Computed values

Task: estimate the B3LYP-D4/C-PCM result for the second intermediate in the aqueous cleavage of the Si-N bond of Si(NHSiH3)(NH2)2-NHSiH3 (a cluster model of silicon nitride) by HF with HCl (3 further explicit waters, etchant at 1 mol/L, its parts already together, associative path; at this point: adduct).
Answer: Si–N_LG distance (LG: leaving group) 1.814 Å

Q: What does B3LYP-D4/C-PCM give for the second transition state for cleavage of the Si-N bond in the silicon nitride cluster model Si(NHSiH₃)₂(NH₂)-NHSiH₃ by aqueous H₂F₃⁻ (3 further explicit waters, etchant at 1 mol/L, associative path; at this point: 2 H transfers)?
A: The Si–N_LG distance (LG: leaving group) is 1.742 Å and the magnitude of the imaginary vibrational frequency is 848 1/cm.

Q: What does B3LYP-D4/C-PCM give for intermediate 2 for F⁻-mediated cleavage of the Si–N bond of Si(OH)₃–NHSiH₃, a cluster model of silicon nitride, in water (4 further explicit waters, etchant at 1 mol/L, associative path; at this point: adduct)?
A: The Si–N_LG distance (LG: leaving group) is 1.995 Å, the Si–F distance to the incoming group is 1.713 Å and the angle θ between the newly formed bond and the bond to the leaving group (LG) is 174 °.

Q: What does B3LYP-D4/C-PCM give for the fifth transition state in the aqueous cleavage of the Si-N bond of Si(NH2)F2-N(SiH3)2 (a cluster model of silicon nitride) by H2F3⁻ (3 further explicit waters, etchant at 1 mol/L, associative path; at this point: Si-N breaks)?
A: The Si–N_LG distance (LG: leaving group) is 3.162 Å and the magnitude of the imaginary vibrational frequency is 48 1/cm.

Q: What does B3LYP-D4/C-PCM give for transition state 1 in the aqueous-phase Si–N scission of the SiCN model cluster SiF₃-NHCH₃ by HF (3 further explicit waters, etchant at 1 mol/L, associative path; at this point: Si-F forms and 2 H transfers)?
A: The Si–N_LG distance (LG: leaving group) is 1.688 Å, the magnitude of the imaginary vibrational frequency is 156 1/cm, the forming Si–F bond distance is 2.343 Å and the angle between the forming bond and the leaving-group bond is 80 °.

Q: What does B3LYP-D4/C-PCM give for the second transition state in the aqueous cleavage of the Si-N bond of Si(NH2)(OH)2-N(SiH3)2 (a cluster model of silicon nitride) by H2F3⁻ (3 further explicit waters, etchant at 1 mol/L, associative path; at this point: Si-F forms and H transfer)?
A: The Si–N_LG distance (LG: leaving group) is 1.781 Å, the magnitude of the imaginary vibrational frequency is 133 1/cm, the forming Si–F bond distance is 2.286 Å and the angle between the forming bond and the leaving-group bond is 171 °.

Task: estimate the B3LYP-D4/C-PCM result for transition state 2 along the aqueous HF + H₃PO₄ pathway cleaving Si-N in Si(NH₂)₂(OH)-NH₂, a cluster representing silicon nitride (3 further explicit waters, etchant at 1 mol/L, its parts already together, associative path; at this point: 2 H transfers).
Answer: Si–N_LG distance (LG: leaving group) 1.979 Å and magnitude of the imaginary vibrational frequency 514 1/cm

Task: estimate the B3LYP-D4/C-PCM result for the third transition state in the aqueous cleavage of the Si-N bond of Si(OH)3-NHSi(OH)3 (a cluster model of silicon nitride) by OH⁻ with N(CH3)4⁺ (3 further explicit waters, etchant at 1 mol/L, its parts already together, associative path; at this point: Si-N breaks).
Answer: Si–N_LG distance (LG: leaving group) 2.425 Å and magnitude of the imaginary vibrational frequency 161 1/cm

Task: estimate the B3LYP-D4/C-PCM result for the first intermediate formed when aqueous H₃PO₄ cleaves the Si-N bond of the silicon nitride model cluster Si(OH)₃-NHSi(OH)₃ (3 further explicit waters, etchant at 1 mol/L, associative path; at this point: adduct).
Answer: Si–N_LG distance (LG: leaving group) 2.033 Å

Task: estimate the B3LYP-D4/C-PCM result for the second transition state in the aqueous cleavage of the Si-N bond of Si(NHSiH3)2(NH2)-NH2 (a cluster model of silicon nitride) by OH⁻ with N(CH3)4⁺ (3 further explicit waters, etchant at 1 mol/L, its parts already together, associative path; at this point: H transfer).
Answer: Si–N_LG distance (LG: leaving group) 1.907 Å and magnitude of the imaginary vibrational frequency 884 1/cm

Q: What does B3LYP-D4/C-PCM give for the fourth intermediate in the aqueous cleavage of the Si-N bond of Si(NH2)F2-N(SiH3)2 (a cluster model of silicon nitride) by F⁻ with NH4⁺ (3 further explicit waters, etchant at 1 mol/L, its parts already together, associative path; at this point: adduct)?
A: The Si–N_LG distance (LG: leaving group) is 1.962 Å, the Si–O distance to the incoming group is 1.741 Å and the angle θ between the newly formed bond and the bond to the leaving group (LG) is 91 °.

Task: estimate the ωB97X-D3(BJ) result for the gas-phase protolysis SiH(N(CH3)2)(NH2)2 + NH3 → Si(N(CH3)2)(NH2)3 + H2.
Answer: d(Si–N) of the new bond in the first product 1.72 Å, Mayer bond order between the newly bonded Si and N atoms in the first product 1.22, Hirshfeld atomic charge of silicon in product 1 0.47 e, H–H bond distance (new bond, second product) 0.76 Å and bond order (Mayer) of the H-H bond created in the second product 1.00